Calculated properties

* ordered AlSb0.25As0.75 [Pmm2]: PBE+D3(BJ) lowest zone-centre optic mode frequency (negative when imaginary) 66.54 cm⁻¹
* HfZrN [Pmn2_1]: PET-OMAD-S (machine-learned potential) lowest zone-centre optic mode frequency (negative when imaginary) 110.1 cm⁻¹